Si2N2O (Cmc2_1), Sb(Si) defect, charge 0, spin 1/2, about C1 symmetry, nucleus: Si with 1 O at 1.60 Å and 3 N at 1.69 to 1.75 Å, 3.07 Å from the atom with the most spin
functional: PBEsol on HSE06 geometries
net spin within the atom's Voronoi cell: 0.011 electrons

clean (010)-oriented NiSi surface (Pnma convention, b shorter than a and c), Zr atom (bonded to 4 Cl, and to 2 Si and 3 Ni of the surface) of intact adsorbed ZrCl4, coverage 0.89 × 10¹⁴ cm⁻²
functional: r²SCAN+rVV10
remark: the thin slab distorts; the surface is metastable, as it has a lower form; a bond of the surface opens
Δz above the uppermost heavy atom of the adsorbate-free surface: 1.2 Å